Computed values

MoOS [P4/nmm]
functional: LDA
density of electronic states g(E) within roughly 0.2 eV on either side of the Fermi level: 0.564 states/eV per atom